Within MACE-MPA-0 (machine-learned potential), selenium-site chlorine in NbSn4S8Se2 (No. 164) (on 1 of 6 sublattice sites) (remark: doubtful: it includes the strain energy of another functional's geometry) is found to have a substitution energy of -1.03 eV.